First-principles data

When RbRu2O6 (rubidium ruthenium oxide) (space group Fd-3m, No. 227) is calculated with DFT-r2SCAN, the volume is 14 Å³ per atom.
We ran RPBE on Pb2MnO4 (space group P42/mbc) (compare: mixture) and found that its band gap in RPBE is 0.79 eV.